First-principles data

PdPt₃Cu₂(101̄1) in P3̄m1, a half-occupied layer of Pt termination above PdCu₂
functional: r2SCAN
E_surf: 2.02 J m-2

chalcopyrite AgInS₂(102) in I4̄2d, AgInS₂ termination above AgInS₂, from the bulk band edges
functional: r2SCAN
conduction band minimum below the vacuum level: 5.10 eV

BaZnF4 in Cmc21, Zn on Ba's site, in the growth that favours it most
functional: r2SCAN with HSE06 band edges
formation energy with the Fermi level at midgap: 1.16 eV

ZnIn₂TeSe₃ in P1, Zn vacancy
functional: DD-RSH-CAM
remark: further charges may be stable
ε(2+/0) − Ev: 0.20 eV
Ec − ε(2+/0): 1.78 eV
ε(0/-) − Ev: 0.71 eV
Ec − ε(0/-): 1.27 eV
ε(-/2-) − Ev: 1.06 eV
Ec − ε(-/2-): 0.92 eV